Q: What does PBE0-D3(BJ) give for the gas-phase reaction SnH3(OtBu) → SnH2 + tBuOH?
A: The magnitude of the imaginary frequency at the transition state is 1399 cm⁻¹, the breaking Sn-H bond length in the transition state is 1.776 Å, the breaking Sn-O bond length in the transition state is 2.143 Å and the forming O-H bond length in the transition state is 1.471 Å.

Q: What does r²SCAN-D4//ωB97X-D3(BJ) give for dissociative electron attachment to gas-phase SnOI yielding O⁻ and SnI (remark: not checked against measurements)?
A: The E_th (thermochemical, 0 K) is 2.07 eV.

Q: What does HSE06 on r²SCAN+rVV10 geometries give for ZrO2 (polar orthorhombic, No. 29) doped with Al and Ta on 6.25% and 6.25% of the cation sites respectively (σ = 0, Zr28Al2Ta2O64 SQS (one configuration), homogeneous P reversal through Pbcm, O anions traversing the metal planes) (remark: not checked against measurements)?
A: The polarisation switching barrier is 160.4 meV per formula unit.

Task: estimate the PBEsol (partly with r²SCAN force constants) + T-matrix and Boltzmann transport result for Mg(Si) in c-Si (defect charge -2, carrier-phonon scattering not included) (remark: the same calculation in r2SCAN missed its lab check on dopants that give free carriers).
Answer: concentration of defects at which the phonon thermal conductivity at 300 K falls by 10% 5.6e+18 cm⁻³ and concentration of defects at which the phonon thermal conductivity at 300 K falls by 50% 1.2e+20 cm⁻³

Task: estimate the rev-vdW-DF2 result for Si2H6* → SiH3SiH2* + H* on Ru(0001) already carrying 11.8 × 10¹⁴ Si adatoms/cm² (supercell area of 1.02 nm²) (remark: this method missed its lab check on clean surfaces' barriers; the layer has a lower arrangement that the search missed).
Answer: transition-state energy relative to the adsorbed reactant 0.20 eV and E_TS − E(gas-phase reactant) -0.19 eV

Q: What does PBE0-D3(BJ)//ωB97X-D3(BJ) give for the reaction Ga(OAc)2(g) + e⁻ → Ga(OAc)⁺(g) + OAc⁻(g) + e⁻ (remark: not checked against measurements)?
A: The E_th (thermochemical, 0 K) is 8.03 eV.

Q: What does r2SCAN give for Ag(In) in c-In2O3 (q = 0, 6-fold coordinated In site, host In–O bond lengths 2.13–2.23 Å) (remark: such values missed their lab check, which had only other elements)?
A: The In 3d binding-energy shift from the defect-free crystal in the initial-state approximation (average of 2 atoms 3.3 Å from the defect center) is 0.13 eV, the In 3d binding-energy shift from the defect-free crystal in the initial-state approximation (average of 2 atoms 3.4 Å from the defect center) is -0.11 eV, the In 3d binding-energy shift from the defect-free crystal in the initial-state approximation (average of 2 atoms 3.5 Å from the defect center) is -0.15 eV, the In 3d binding-energy shift from the defect-free crystal in the initial-state approximation (average of 2 atoms 3.7 Å from the defect center) is 0.10 eV, the initial-state shift in In 3d core-electron binding energy (ΔCEBE) from its perfect-crystal value, for a single atom 3.8 Å from the defect center is 0.08 eV and the In 3d binding-energy shift from the defect-free crystal in the initial-state approximation (average of 2 atoms 3.9 Å from the defect center) is -0.19 eV.

Q: What does ωB97X-D3(BJ) give for the gas-phase oxidative addition RhCp(CO) + CH4 → RhH(CH3)Cp(CO)?
A: The S(TS) − ΣS(isolated starting reactants) at 298 K and 1 bar for step 2 of 2 on the singlet path is -140.8 J/(mol K) and the zero-point vibrational energy (ZPVE) of the transition state relative to the separated reactants for singlet step 2 of 2 is 1.9 kJ/mol.